Calculated properties

When the neutral V_In defect in titanium indium nitride (Ti6In2N) [P-3m1, No. 164] (27-site supercell) is calculated with SOGGA, the density of electronic states g(E) within roughly 0.4 eV on either side of the Fermi level is 1.270 states/eV per atom.
We ran GGA-PBEsol on the neutral Xe_i defect in intermetallic Sr2CaIr [Pnma, No. 62] (32-atom cell, chemical potentials of the pure elements) and found that its formation energy E_f is 3.16 eV.
We ran GGA-PBEsol on Sb substituting for As in Nb2BAs [P63/mmc] (1 in 8) and found that its density of electronic states g(E) within roughly 0.4 eV on either side of the Fermi level is 0.311 states/eV per atom.
We ran HSE on the (111) facet of potassium vanadium bromide (K2VBr6) [Fm-3m, No. 225] (film 5.9 angstroms in thickness) and found that its largest atomic spin magnetic moment is 1.087 Bohr magnetons.